Calculated properties

* Ga20 O48 Sc11 W1 (F222): r2SCAN calculated band gap 0.31 eV